First-principles data

compound	symmetry	functional	result
Ba3Sb2O6	C2/m, #12	DFT-HSE06	computed minimum direct band gap 2.04 eV; computed band gap with SOC 2.04 eV; computed direct band gap with SOC 2.04 eV
RaPuO4(OH)·H2O	P-1	DFT-HSE06	computed minimum direct band gap 3.64 eV